{"formula": "HfTaFe2", "sg": "P4/mmm", "xc": "r2SCAN meta-GGA", "principal EFG component Vzz at the Hf site [×10²¹ V/m²]": -6.97, "η of the EFG at Hf": 0.82, "Hf NQCC (absolute value) [MHz]": 568, "highest pure quadrupole resonance frequency of hafnium [MHz]": 113, "principal EFG component Vzz at the Ta site [×10²¹ V/m²]": -4.23, "η of the EFG at Ta": 0.26}
{"formula": "Sc6Te2S", "sg": "C2/m, monoclinic", "xc": "r2SCAN meta-GGA", "net spin moment [μ_B/atom]": 0.00}